{"formula": "Nb2PdPt5", "sg": "C222", "xc": "PET-MAD-S 1.6 (machine-learned potential)", "enthalpy of formation [eV atom⁻¹]": -0.66}
{"formula": "lanthanum diselenide (LaSe2)", "sg": "Immm", "xc": "LDA", "remark": "doubtful: it includes the strain energy of another functional's geometry", "enthalpy of formation [eV atom⁻¹]": -1.66}
{"formula": "Hg8S7Se", "sg": "P3m1", "xc": "PBEsol", "enthalpy of formation [eV atom⁻¹]": -0.20}
{"formula": "BSi2P", "sg": "I-42d", "xc": "r²SCAN+rVV10", "remark": "doubtful: it includes the strain energy of another functional's geometry", "enthalpy of formation [eV atom⁻¹]": -0.21}
{"formula": "GaCdAsO", "sg": "R3m", "xc": "LDA", "remark": "doubtful: it includes the strain energy of another functional's geometry", "enthalpy of formation [eV atom⁻¹]": -0.80}
{"formula": "AgSnSb", "sg": "F-43m", "xc": "PBEsol+D3(BJ)", "enthalpy of formation [eV atom⁻¹]": 0.03}
{"formula": "W3MoRu2", "sg": "P4/mmm", "xc": "PBEsol", "enthalpy of formation [eV atom⁻¹]": 0.22}
{"formula": "PdGeS2Se", "sg": "C2/m", "xc": "r2SCAN", "remark": "doubtful: it includes the strain energy of another functional's geometry", "enthalpy of formation [eV atom⁻¹]": -0.42}
{"formula": "ZnSn3SSe3", "sg": "R3m", "xc": "PBEsol", "enthalpy of formation [eV atom⁻¹]": -0.41}
{"formula": "Bi2SSeTe", "sg": "P21/m", "xc": "vdW-DF2", "enthalpy of formation [eV atom⁻¹]": -0.35}
{"formula": "Ir3Hf2Sc", "sg": "P4/mmm", "xc": "AM05", "enthalpy of formation [eV atom⁻¹]": -0.92}
{"formula": "MoCrSn2S8", "sg": "P3m1", "xc": "r2SCAN", "remark": "not the ground state; doubtful: it includes the strain energy of another functional's geometry", "enthalpy of formation [eV atom⁻¹]": -0.40}
{"formula": "BiZn3Ca3P2H3", "sg": "R3", "xc": "PET-OMat-S (machine-learned potential)", "enthalpy of formation [eV atom⁻¹]": -0.57}
{"formula": "Sr2P2O7", "sg": "C2/m", "xc": "HSE06", "remark": "doubtful: it includes the strain energy of another functional's geometry", "enthalpy of formation [eV atom⁻¹]": -2.91}
{"formula": "NbW2TaP4", "sg": "P-6m2", "xc": "PET-OMat-S (machine-learned potential)", "enthalpy of formation [eV atom⁻¹]": -0.68}
{"formula": "Ga3In2P3As2", "sg": "R3m", "xc": "MACE-MPA-0 (machine-learned potential)", "enthalpy of formation [eV atom⁻¹]": -0.30}